When HfSiC2 [P63mc] (at 10 GPa) is calculated with PET-MAD-S 1.6 (machine-learned potential), the V/N is 12.4 Å^3/atom.